DFT results

Task: estimate the HSE06 result for Cu2CaSiTe4 in Fmm2, No. 42.
Answer: lattice constant a 9.287 angstrom, length of lattice vector b 9.287 angstrom, length of lattice vector c 11.06 angstrom, crystallographic density D_x 4.913 g cm⁻³, mean distance to the closest neighbouring atom 2.618 angstrom and average distance from Ca to its 4 nearest neighbors 3.077 angstrom

Q: What does HSE06 give for Cu2CdGeSSe3 in Cm, No. 8?
A: The lattice constant a is 8.075 angstrom, the length of lattice vector b is 8.110 angstrom, the length of lattice vector c is 6.792 angstrom, the crystallographic density D_x is 5.359 g cm⁻³, the mean distance to the closest neighbouring atom is 2.355 angstrom and the average distance from Cd to its 4 nearest neighbors is 2.641 angstrom.

Q: What does HSE06 give for Sb_P in wurtzite-derived Zn2PN3 (dopant: Sb, 12.5%)?
A: The lattice constant a is 9.440 angstrom, the length of lattice vector b is 5.493 angstrom, the length of lattice vector c is 4.986 angstrom, the avg. dopant–NN distance (4 neighbors) is 1.947 angstrom and the ΔV_atom/V_atom is 2.816 %.

Task: estimate the r2SCAN result for Li_Zn in Zn2Sn2P3Sb in C2, No. 5 (dopant: Li, 25%).
Answer: lattice constant a 13.02 angstrom, length of lattice vector b 5.773 angstrom, length of lattice vector c 5.806 angstrom, avg. dopant–NN distance (4 neighbors) 2.488 angstrom and ΔV_atom/V_atom 0.003 %